First-principles data

Within r2SCAN, the (11-20) surface of PdNi3GeSi (P3m1) (7.9 Å film) is found to have a work function of 4.96 eV.

The (0001) surface of Au3Ag (P63/mmc) (4.8 Å film) was studied in HSE06 (remark: doubtful), where its work function equals 5.19 eV.

A (11-20)-oriented surface of Pt3Cu (R-3m) (8.2 Å film) was studied in HSE06, where its work function equals 5.10 eV.

The (101) surface of Mg3AuAg2 (P4/mmm) (9.3 Å film) was studied in r2SCAN, where its work function equals 3.63 eV.

The (100) surface of RhAl8 (I4/mmm) (8.4 Å film) was studied in r2SCAN, where its work function equals 4.00 eV.

A (100)-oriented surface of U2Pd2Sn (P4/mbm) (7.4 Å film) was studied in PBEsol, where its work function equals 3.32 eV.

The (10-11) surface of Fe3SnGe (R-3m) (4.2 Å film) was studied in PBEsol, where its work function equals 4.64 eV.

A (001)-oriented surface of IrRh8 (I4/mmm) (5.7 Å film) was studied in PBEsol, where its work function equals 5.07 eV.

Within HSE06, a (101)-oriented surface of Zr3Au2In (P4/mmm) (12.0 Å film) is found to have a work function of 3.83 eV.

Within r2SCAN, a (100)-oriented surface of TiV5 (Cmmm) (8.6 Å film) is found to have a work function of 4.82 eV.

A (110)-oriented surface of β-platinum dioxide (15.9 Å film) was studied in PBEsol, where its work function equals 6.78 eV.

Within optPBE-vdW, a (11-20)-oriented surface of SrGe2 (strontium digermanide) (R-3m) (6.2 Å film) is found to have a work function of 3.32 eV.

A (001)-oriented surface of Ir2Rh (I41/amd) (22.9 Å film) was studied in optB86b-vdW, where its work function equals 5.53 eV.

Within r²SCAN+rVV10, a (100)-oriented surface of BaNi2Ga2 (I4/mmm) (10.4 Å film) is found to have a work function of 3.26 eV.

Within PBEsol, a (10-11)-oriented surface of Ag2Cu2In (R-3m) (7.5 Å film) is found to have a work function of 4.16 eV.

A (001)-oriented surface of Y2Al (Pnma) (14.1 Å film) was studied in PBEsol, where its work function equals 3.41 eV.

A (100)-oriented surface of La3Zn2Ga (Cmmm) (7.8 Å film) was studied in r2SCAN, where its work function equals 3.09 eV.

Within HSE06, a (110)-oriented surface of Ca4ZnAl (P4/mmm) (7.8 Å film) is found to have a work function of 3.06 eV.

A (010)-oriented surface of TiNiCu2 (P21/m) (5.6 Å film) was studied in r2SCAN, where its work function equals 4.06 eV.

Within HSEsol, a (010)-oriented surface of La2Ni2Ga (C2/c) (11.0 Å film) is found to have a work function of 3.00 eV.

A (110)-oriented surface of TiMnFePt (F-43m) (6.4 Å film) was studied in PBEsol (remark: doubtful), where its work function equals 4.63 eV.

A (101)-oriented surface of PtAuSn4 (P4/mmm) (11.4 Å film) was studied in r2SCAN, where its work function equals 4.21 eV.

Within r²SCAN+rVV10, the point defect Pb_Sb in a sheet of CoSb2O3Br2 (25% Pb) (remark: not the ground state; doubtful) is found to have a work function of 5.78 eV.

A (100)-oriented surface of MnIr2Ni6 (P-1) (8.6 Å film) was studied in PBEsol (remark: not the ground state), where its work function equals 4.96 eV.

Within MS-B86bl, a (100)-oriented surface of UPTe (I4/mmm) (8.0 Å film) is found to have a work function of 4.76 eV.

Within r2SCAN, a (10-10)-oriented surface of Sc3IrO (R-3c) (3.5 Å film) is found to have a work function of 2.79 eV.

The (100) surface of Ir5Pt (Cmmm) (5.8 Å film) was studied in r2SCAN, where its work function equals 5.52 eV.

The (010) surface of Zr2Mo3Si4 (P21/c) (13.4 Å film) was studied in PBEsol, where its work function equals 3.78 eV.

Within LDA, a (100)-oriented surface of Hf2IrSi2 (P4/mbm) (6.2 Å film) is found to have a work function of 4.35 eV.

A (110)-oriented surface of Rb2LaOsO6 (Fm-3m) (6.0 Å film) was studied in optB88-vdW, where its work function equals 3.40 eV.

A (001)-oriented surface of Ba2P (Fd-3m) (16.4 Å film) was studied in GAM, where its work function equals 2.46 eV.

A (001)-oriented surface of Pt2GaSi (P21/m) (12.5 Å film) was studied in r2SCAN, where its work function equals 4.09 eV.